amorphous-phase InGaZnO₄, O atom (neighbours Ga at 1.82 Å (which has 4 O), Zn at 1.91 Å (4 O), In at 2.27 Å (6 O); 1.47 Å from the defect) at an O vacancy (charge +2; the missing O was bonded to 1 In and 2 Ga; nearest metals Ga at 1.9 Å, Ga at 2.2 Å, In at 2.3 Å, Zn at 2.8 Å and Zn at 2.9 Å) / HSE06 ΔSCF on r2SCAN geometries (remark: not checked against measurements; a learned potential made the glass; without the cell's charged background, about 0.2 eV higher per unit of positive charge) / EB(O 1s) − ⟨EB(O 1s, defect-free film)⟩: 0.40 eV